Simulation summary

| Compound | Symmetry | Case | Functional | Remark | Isotropic ⁹¹Zr HFCC [MHz] |
|---|---|---|---|---|---|
| baddeleyite (zirconium oxide) | - | Ga(Zr) center, charge 0, spin 1/2, about C1 symmetry, nucleus: Zr with 7 O at 2.03 to 2.28 Å, 2.28 Å from the atom with the most spin | r2SCAN on HSE06 geometries | a lower, rearranged state exists; the isotropic part is numerically unsure by about 3 MHz; the isotropic part lacks core polarization; in a test radical the isotropic part was over 25% off the all-electron value | 9.18 |
| HfZrO4 | Pc | Al on Hf's site next to C on O's site, polar orthorhombic phase, Hf and Zr in alternate (001) planes, charge 0, spin 1/2, on the O site with 2 Hf and 1 Zr at a mean 2.11 Å, about C1 symmetry, nucleus: Zr with 7 O at 2.09 to 2.26 Å, 3.15 Å from the atom with the most spin | HSE | the isotropic part is numerically unsure by about 3 MHz; the isotropic part lacks core polarization | -13.0 |